Computed values

MgO(100) slab with 5.7 HCl per nm² adsorbed on its originally bare surface, cell area 1.41 nm² | r2SCAN+rVV10 (remark: a rebuilt layer, which a real surface needn't reach) | average Bader charge, before surface modification, on surface O atoms that receive 1 added H: -1.74 e | mean Bader charge of surface O bonded to 1 added H, after modification: -1.52 e | initial mean bond distance to back-bonded Mg neighbours, intact bonds, for surface O that takes up 1 added H: 2.104 Å | mean interatomic distance along intact O–Mg back bonds in the modified surface, for surface O binding 1 added H: 2.140 Å